Simulation summary

Calculations on GeAs4S7 (P-3m1) (with the lattice vectors of GeSb4S7) with r²SCANh yield a calculated min. direct gap of 1.177 eV.
With rVV10, we obtain for C6H5NSe3 (P21/m) (at 1 GPa) an average volume per atom of 14.1 Å^3/atom.